When Zn2GeSiN4 (Pm) is calculated with PET-OMAD-S (machine-learned potential) (remark: without LO-TO splitting), the maximum zone-center phonon frequency (no LO-TO splitting) is 964 cm⁻¹.

We ran HSE on orthorhombic scandium zirconium nitride (Sc2ZrN3) (Immm) (remark: without LO-TO splitting) and found that its maximum zone-center phonon frequency (no LO-TO splitting) is 564 cm⁻¹.

When Ta3Au (Pm-3n) (on the lattice of Hf3Au) is calculated with PET-OMat-S (machine-learned potential) (remark: without LO-TO splitting), the maximum zone-center phonon frequency (no LO-TO splitting) is 178 cm⁻¹.

We ran r²SCAN on trigonal magnesium cadmium zinc telluride (Mg2CdZn3Te6) (P3m1) (remark: without LO-TO splitting) and found that its maximum zone-center phonon frequency (no LO-TO splitting) is 289 cm⁻¹.

We ran r²SCAN on tetragonal Ta-Ni compound Ta2Ni (I4/mmm) (remark: without LO-TO splitting) and found that its maximum zone-center phonon frequency (no LO-TO splitting) is 211 cm⁻¹.

We ran HSE on B2 RhAl (Pm-3m) (-2% biaxial strain in the (110) plane) (remark: without LO-TO splitting) and found that its maximum zone-center phonon frequency (no LO-TO splitting) is 327 cm⁻¹.

We ran HSE on trigonal calcium lanthanum palladium antimonide (CaLaPd2Sb2) (P-3m1) (fixed BaLaPd2Sb2 cell) (remark: without LO-TO splitting) and found that its maximum zone-center phonon frequency (no LO-TO splitting) is 179 cm⁻¹.

When KCoTe2 (R3m) is calculated with r²SCAN (remark: without LO-TO splitting), the maximum zone-center phonon frequency (no LO-TO splitting) is 231 cm⁻¹.

When orthorhombic Al5P4Sb (Imm2) is calculated with r²SCAN (remark: without LO-TO splitting), the maximum zone-center phonon frequency (no LO-TO splitting) is 445 cm⁻¹.

When trigonal InGaSTe (P-3m1) (-0.5% biaxial strain parallel to (0001)) is calculated with rVV10 (remark: without LO-TO splitting), the maximum zone-center phonon frequency (no LO-TO splitting) is 251 cm⁻¹.

When orthorhombic Mg-Y compound Mg5Y (Cmmm) is calculated with HSE12s (remark: without LO-TO splitting), the maximum zone-center phonon frequency (no LO-TO splitting) is 237 cm⁻¹.

When orthorhombic CoPS (Pmn2_1) is calculated with r²SCAN (remark: without LO-TO splitting), the maximum zone-center phonon frequency (no LO-TO splitting) is 470 cm⁻¹.